Compound	Symmetry	Case	Theory	Calculated band gap [eV]
SbAlP2	P-4m2	on the lattice of GaAlP2	r²SCAN+D3(BJ)	0.00
Y2HfSiO7	Cm	-0.5% [001] uniaxial strain	DFT-PBE	4.90